When a neutral Sn vacancy (site 1 of 3) in Ca$_{2}$RhIr$_{3}$Sn$_{4}$ (P$\bar{4}$m2, #115) (supercell of 30 atoms) is calculated with SG4, the DOS within ~0.4 eV of E$_{F}$ is 0.491 states/eV per atom.
We ran r2SCAN meta-GGA on substitutional B on the C site (site 1 of 2) in Ti$_{5}$C$_{3}$P$_{2}$ (R$\bar{3}$m, #166) (substitution level 1/12) and found that its DOS within ~0.4 eV of E$_{F}$ is 0.397 states/eV per atom.
We ran r²SCAN+rVV10 on a neutral Se vacancy (site 5 of 6) in Mo$_{2}$VSe$_{6}$ (Cm, #8) (supercell of 27 atoms) and found that its mean radial displacement of the defect's first coordination shell (positive outward) is 0.193 Å and its greatest distance moved by any host atom is 0.477 Å.
When Pd$_{16}$Al$_{15}$Ir (R3, #146) is calculated with r²SCAN+SOC, the DOS within ~0.4 eV of E$_{F}$ is 0.352 states/eV per atom.
When LaY$_{3}$Hf$_{3}$ZrO$_{14}$ (R$\bar{3}$m, #166) is calculated with LAK (remark: doubtful: it includes the strain energy of another functional's geometry), the formation energy is -3.95 eV atom⁻¹.
When t-Na$_{3}$SbS$_{4}$ is calculated with HSE06 hybrid DFT, the calculated minimum vertical band gap is 3.173 eV.
We ran HSE06 hybrid DFT on SrAg$_{3}$Ga (I4mm, #107) and found that its DOS within ~0.4 eV of E$_{F}$ is 0.378 states/eV per atom.
We ran DFT-LDA on CrAlSe$_{3}$ (Cmc2$_{1}$, #36) and found that its highest spin magnetic moment among all atomic sites is 3.327 μ_B.
When ZrFe$_{4}$Ge$_{2}$ (P4$_{2}$/mnm, #136) is calculated with r2SCAN meta-GGA, the DOS within ~0.4 eV of E$_{F}$ is 0.663 states/eV per atom, the spin polarisation in the vicinity of the Fermi level is -32.12 % and the highest spin magnetic moment among all atomic sites is 2.669 μ_B.
We ran DFT-LDA on Y$_{2}$Au (Pnma, #62) (remark: doubtful: it includes the strain energy of another functional's geometry) and found that its formation energy is -0.64 eV atom⁻¹.
When the Nb$_{2}$Te$_{3}$ (100) surface (C2/m, #12) (6.2 Å thick film) is calculated with HSE06 hybrid DFT (remark: doubtful: it includes the strain energy of another functional's geometry), the specific surface energy is 0.02 J/m2.
We ran HSEsol on the Mg$_{4}$Sn$_{3}$ (100) surface (Immm, #71) (6.5 Å thick film) and found that its DOS within ~0.2 eV of E$_{F}$ is 0.387 states/eV per atom.